With linear response in PBEsol, we obtain for MoTi₂C₂N (P6₃/mmc) an electron-phonon coupling strength of 0.79.
Calculations on Nb₂B₂C (R3̄m) with linear response in PBEsol yield an electron-phonon coupling strength of 0.78.
With linear response in r2SCAN, we obtain for BaGe2 (P-3m1) (spin-orbit: if heavy) an electron-phonon coupling strength of 0.13.
With linear response in r2SCAN, we obtain for TcMo₂C (R3̄m) (spin-orbit: if heavy) an electron-phonon coupling strength of 1.39.
Calculations on AlTi4N3 (P63/mmc) with linear response in r2SCAN yield an electron-phonon coupling strength of 0.12.
With linear response in r2SCAN, we obtain for CdPdAs (I4/mmm) an electron-phonon coupling strength of 0.35.
With linear response in r2SCAN, we obtain for Nd7Th (Fm-3m) an electron-phonon coupling strength of 1.11.
Calculations on In₂ScS₄ (Cmmm) with linear response in r2SCAN yield an electron-phonon coupling strength of 0.35.
With linear response in r2SCAN, we obtain for TiScCuBSe₂ (P3m1) (spin-orbit: if heavy) an electron-phonon coupling strength of 0.35.
With linear response in r2SCAN, we obtain for ordered BaAlGe₀.₇₅Si₀.₂₅ (P6₃/mmc) an electron-phonon coupling strength of 0.92.
With linear response in r2SCAN, we obtain for ZnV₂ (Fmmm) (spin-orbit: if heavy) an electron-phonon coupling strength of 0.51.
With linear response in r2SCAN, we obtain for Zn₂Pr (Imma) an electron-phonon coupling strength of 0.84.
Calculations on Ba₄O₃ (R3̄m) with linear response in r2SCAN yield an electron-phonon coupling strength of 0.40.
Calculations on Sc3SeS2 (Fddd) with linear response in r2SCAN yield an electron-phonon coupling strength of 0.60.
With linear response in r2SCAN, we obtain for In3S4 (C2/m) (spin-orbit: if heavy) an electron-phonon coupling strength of 0.64.
With linear response in r2SCAN, we obtain for TiAl3 (I4/mmm) an electron-phonon coupling strength of 0.14.